## amorphous In-Ga-Zn oxide (In:Ga:Zn = 3:1:1), H atom (neighbours In at 1.91 Å (which has 5 O), In at 2.08 Å (5 O), In at 2.37 Å (5 O); nearest O at 2.55 and 2.64 Å; H at 2.30 Å) at an O vacancy holding two H (charge 0; as two H on metals; the missing O was bonded to 3 In and 1 Zn; nearest metals In at 2.1 Å, In at 2.1 Å, Zn at 2.3 Å, In at 2.5 Å and Zn at 2.9 Å)
LAK on r2SCAN geometries results
remark: such values missed their lab check, which had only other elements; a learned potential made the glass
quadrupole coupling C_Q of ²H: 0.050 MHz
field-gradient asymmetry η: 0.31